DFT results

B4 V1 W1 (space group Pmmm), +2% uniaxial strain along [100], other dimensions held by HISS+SOC => calculated band gap 0.00 eV
Cu3 Ge1 (space group P6₃/mmc) by DFT-LDA => density of states within about 0.2 eV of the Fermi level 0.263 states/eV per atom
Ba1 O8 P2 Pb2 (space group R3m) by SevenNet-l3i5+D3(BJ) (machine-learned potential) (remark: without LO-TO splitting) => top optical phonon 1039 cm⁻¹
Co2 Si2 Ta1 (space group I4/mmm), -2.4% biaxial strain in the (100) plane by DFT (PBEsol) => volume 12.1 Å³ per atom
S4 Sc1 Ta1 (space group P2/m) by HSE06+D3 => calculated smallest direct gap 0.849 eV
Ti6N6TeS2 (space group P-31m) by PET-MAD-S 1.6 (machine-learned potential) => volume 12.9 Å³ per atom
ordered In₀.₄Al₀.₆P (space group R3m) by SevenNet-l3i5+D3(BJ) (machine-learned potential) (remark: without LO-TO splitting) => top optical phonon 425 cm⁻¹
Au2 Sc1 Zn1 (space group Fm-3m) by HSE12s => calculated band gap 0.00 eV
Ba2 Ir1 O6 (space group Fm-3m) by MS-PBEl => energy of formation -1.52 eV per atom
Ir7 Pb6 Y4 (space group Im-3m), +1% uniaxial strain along [001] by DFT (r2SCAN) => density 13.93 g/cm³, mean distance to the nearest neighbour 2.856 Å, shortest distance from Ir to its first shell of neighbours 2.765 Å, longest distance from Ir to its first shell of neighbours 3.152 Å, mean transverse strain -0.261 %
Al2 Hg1 Po4 (space group I-4), +3% biaxial strain in the (001) plane by hybrid DFT (HSE06) => volume 36.5 Å³ per atom
Au1 Ni3 Zn1 (space group C2/c) by DFT (r2SCAN) => density 11.82 g/cm³, mean distance to the nearest neighbour 2.534 Å, lattice constant a 4.433 Å, lattice constant b 13.08 Å, lattice constant c 4.454 Å, β of the conventional cell 107.4 °